Simulation summary

When BaSrCuAsO (space group P-1) is calculated with SevenNet-0+D3(BJ) (machine-learned potential) (remark: doubtful: a label or description may not fit the structure that was computed), the ΔE relative to the Pm ordered structure (57% unlike pairs) is 8.215 meV/atom. We ran r2SCAN on KCdFBrCl (space group Pm) (Pm order with 43% unlike pairs) and found that its ΔE relative to the Pm ordered structure (57% unlike pairs) is 1.569 meV/atom.